Simulation summary

| crystal | symmetry | system | functional | Sb isomer shift δ (vs. InSb) [mm/s] | Sb Mössbauer quadrupole coupling constant e²qQ [mm/s] | principal component of the electric field gradient at the antimony site [×10²¹ V/m²] | asymmetry parameter of the electric field gradient at Sb |
|---|---|---|---|---|---|---|---|
| Bi6SbO12 | R-3 | 121Sb Mössbauer spectrum | r²SCAN | 7.83 | -0.76 | 1.73 | 0.00 |
| tetragonal CuRh$_2$Sb | #139 | Sb-121 Moessbauer spectrometry | r²SCAN | 3.38 | 2.60 | -5.93 | 0.00 |